1. Ho3Ni6Ga2 [Im-3m]: r2SCAN meta-GGA ρ 9.64 g cm⁻³, energy above the convex hull of competing phases -19 meV/atom, DOS at E_F 0.61 per eV per atom
2. FeIr3 [I4/mmm]: r2SCAN meta-GGA ρ 18.52 g cm⁻³, energy above the convex hull of competing phases 312 meV/atom, cohesive energy E_c 6.31 eV atom⁻¹, DOS at E_F 1.05 per eV per atom; vs experiment: FeIr3 (chengdeite, Pm-3m): density 19.3 g/cm³ (X-ray density)